Calculations on Ta2Nb2AsP3 (space group Pmm2, #25) (uniaxial ε_[100] = +2.4%, ε_⊥ = 0) with PET-OMat-S (machine-learned potential) yield an E_strain of 8.834 meV per atom and an applied uniaxial stress (σ > 0 for tension) of 7.007 GPa.